Computed values

AM05 run on BeO2 (space group Pa-3, #205) finished: calculated lowest direct bandgap = 4.263 eV
HSE12s+SOC run on Ti2NbSi2 (space group P4/mbm), -3% uniaxial strain along [110] finished: density of states within about 0.2 eV of the Fermi energy = 0.349 states/eV per atom, strain energy Es = 12.86 meV per atom, tension-positive uniaxial stress = -9.267 GPa
DFT (r2SCAN) run on SrCaCdTeO6 (space group Cm) finished: Cd-site bond length averaged over the 6 nearest neighbours = 2.269 Å
DFT-PBEsol run on AlB2-type ScZn2, -1% biaxial strain in the (0001) plane finished: lowest zone-center optical phonon frequency (negative if imaginary) = 115.2 cm-1
PET-OMat-S (machine-learned potential) run on MgY2Ag (space group Fm-3m) finished: polycrystalline longitudinal sound velocity = 3.994 km s⁻¹, vt (polycrystal) = 2.108 km s⁻¹, elastic-constant Debye temperature TD = 237.8 K
DD-RSH-CAM run on MgPbTi2O6 (space group Pmm2, #25) finished: calculated lowest direct bandgap = 5.497 eV
DFT (r2SCAN) run on ZrAuAl (space group P-6m2, #187) finished: ΔHf = -0.69 eV per atom
DFT (r2SCAN) run on RhCu2Al4 (space group Cmmm, #65) finished: cell volume per atom = 14.2 Å^3/atom
DFT-PBEsol run on AgScS2 (space group P3m1, #156) finished: electron band mass = 0.82 m₀
rVV10+U run on CuGaW2O6 (space group R3, #146) finished: cell volume per atom = 11.2 Å^3/atom
r²SCAN+D4 run on InAlPSb (space group R3m) finished: calculated band gap = 0.00 eV
DFT-PBEsol run on Sr2AlVO6 (space group Fm-3m, #225) finished: static relative permittivity = 39.0
mBEEF run on BaBe2P2 (space group I4/mmm, #139) finished: electron band mass = 0.53 m₀
SevenNet-l3i5 (machine-learned potential) run on SnGeSiO6 (space group P312, #149), -1.5% biaxial strain in the (0001) plane finished: lowest zone-center optical phonon frequency (negative if imaginary) = 209.7 cm-1
rVV10 run on In2GaAl2As5 (space group R3m) (remark: doubtful: it includes the strain energy of another functional's geometry) finished: ΔHf = -0.30 eV per atom
DFT-PBEsol run on Mo3Ru4Al (space group Cmmm) finished: ΔHf = -0.17 eV per atom